Calculated properties

| crystal | symmetry | functional | result |
|---|---|---|---|
| AgPuI4 | P2/m, monoclinic | r2SCAN+rVV10 | formation enthalpy -1.0 eV atom⁻¹ |
| Nb3W2B6 | Cmmm, orthorhombic | r2SCAN meta-GGA | DOS(E_F) (with SOC) 0.34 per eV per atom; cohesion energy calculated with SO coupling 7.15 eV atom⁻¹ |
| Ac3CoMn2O9 | P-3m1, trigonal | r2SCAN+U | nearest-neighbour Mn–O distance 1.94 Å; nearest-neighbour Co–O distance 2.02 Å; nearest-neighbour Ac–O distance 2.77 Å |
| Sc3PdGa5 | P-62m, hexagonal | r2SCAN meta-GGA | principal EFG component V_zz at the Sc site -2.01 ×10²¹ V/m²; electric field gradient asymmetry η at the scandium nucleus 0.34; magnitude of C_Q(Sc) 10.7 MHz; highest nuclear quadrupole resonance frequency of scandium 2.27 MHz; principal EFG component V_zz at the Pd site -0.12 ×10²¹ V/m²; electric field gradient asymmetry η at the palladium nucleus 0.00 |
| NiCoO3 | P-1, triclinic | r2SCAN+U | CBM effective mass 3.90 m_0 |
| AgSb3S6 | P21/m | HSE06 hybrid DFT | bandgap calculated with spin–orbit coupling (SOC) 0.00 eV |
| YRh2 | P63/mmc | r2SCAN meta-GGA | DOS at the Fermi level 0.60 per eV per atom |
| Cs2CeBr5 | Pnma | r2SCAN+U | 5p-projected electron count per Cs site in the occupied bands 6.0; VBM-referenced center of mass of the occupied Cs 5p partial DOS -7.42 eV; 5d-projected electron count per Ce site in the occupied bands 1.6; 4f-projected electron count per Ce site in the occupied bands 1.2; VBM-referenced center of mass of the occupied Ce 4f partial DOS -0.15 eV; 4p-projected electron count per Br site in the occupied bands 5.5 |
| WPt9Ga2 | P4/mmm, tetragonal | r2SCAN meta-GGA | plasma frequency ω_p 2.59 eV; Fermi-surface rms average of v_F 2.77 ×10⁵ m/s; figure of merit ρ_0λ 22.2 ×10⁻¹⁶ Ω m²; minimum unscreened plasma frequency 1.79 eV; maximum plasma frequency 2.90 eV; ρλ along the most favorable axis 17.4 ×10⁻¹⁶ Ω m² |
| BaPdCu2Ga4 | R-3m, rhombohedral | r2SCAN meta-GGA | formation enthalpy -0.3 eV atom⁻¹ |
| CaCr3O(PO4)3 | P21/m, monoclinic | r2SCAN+U shifted to the HSE06 gap | n(0) 1.78; electronic dielectric constant 3.18; n at 589 nm 1.81; double refraction at long wavelengths 0.035; birefringence (λ = 589 nm) 0.041; Abbe number V_d 33 |
| Ca4Mg2Zn3 | C2/m | r2SCAN meta-GGA | colour parameter L* 85; colour parameter a* 4; CIELAB yellow-blue coordinate b* 9; chroma C* 10 |
| RbNb3VCl11 | Pnma | HSE06 hybrid DFT | maximum magnitude of the atomic-sphere moment μ(V) 2.46 μ_B; maximum magnitude of the atomic-sphere moment μ(Nb) 0.22 μ_B |
| Rb4AuSb | C2/c | r2SCAN meta-GGA | average Rb Bader charge 0.70 e; average Au Bader charge -0.85 e; average Sb Bader charge -1.96 e |
| Ni3FeS4 | P-43m, cubic | r2SCAN meta-GGA | calculated band gap 0.0 eV |
| Cs2BO2(OH) | Pnma, orthorhombic | r2SCAN shifted to the HSE06 gap | direct absorption onset at α = 1 μm⁻¹ 5.57 eV; calculated optical absorption onset relative to E_g 0.84 eV; direct absorption onset at α = 10 μm⁻¹ 6.58 eV; absorption coefficient at 589 nm from direct transitions 0.00 per μm; photovoltaic efficiency limit of a 0.5 μm film from direct optical transitions 0.0 % |